Calculated properties

## (100) VRh₂Ga surface (I4/mmm, tetragonal), 5.9 Å film
PBEsol+DMFT results
maximum long-time d-shell magnetic moment in the paramagnetic phase: 2.058 Bohr magnetons
instantaneous d-shell moment (maximum over sites): 2.579 Bohr magnetons

## CaRhAsF (P4/nmm)
PBEsol results
lowest Γ-point phonon frequency excluding acoustic modes (imaginary reported as negative): 94.01 1/cm

## (11-20) V₂IrC surface (R3m, rhombohedral), 8.5 Å film
r2SCAN results
E_surf: 3.27 J/m^2

## Ca₃TaO₆ (R-3, rhombohedral), neutral Ca-on-Ta antisite (site 2 of 2), 40-atom cell, from the pure elements
BEEF-vdW results
remark: doubtful: it includes the strain energy of another functional's geometry
formation energy: 9.45 eV

## ZnMoF₆ (C2/m, monoclinic), 2D form, 1 layer
r2SCAN results
CBM depth below vacuum: 6.00 eV

## Ba₂Sr₂Au₄As₃P (C2, monoclinic)
r2SCAN results
calculated VBM–CBM gap: 0.00 eV

## rutile germanium dioxide, substitutional Br impurity at the O site, 1 in 16
MACE-MPA-0 (machine-learned potential) results
substitution energy E_sub: 4.98 eV

## Ni₂AgCuIn₈ (P422, tetragonal)
MACE-MPA-0 (machine-learned potential) results
bulk modulus B0: 62 GPa

## BaLaAgS₃ (Cmcm, orthorhombic), substitutional Cl impurity at the S site (5-fold site), 1 in 18
r2SCAN results
a-axis lattice constant: 4.254 Å
length of lattice vector b: 13.85 Å
lattice parameter c: 10.81 Å
average distance from the dopant site to its nearest neighbor: 2.760 Å
volume change per atom: 0.360 %

## 1T-palladium diselenide, substitutional Sn impurity at the Pd site, 1 in 9
SCAN+rVV10 results
substitution energy E_sub: 0.31 eV

## Cd₃Zn₂S₄Te (C2, monoclinic), substitutional Au impurity at the Cd site (site 1 of 3), 1 in 9
HSE06 results
calculated HOMO-LUMO gap: 0.000 eV

## MnPd8 (I4/mmm), (110) surface, 11.6 Å film
mBEEF results
net magnetic moment μ: 0.76 μB/atom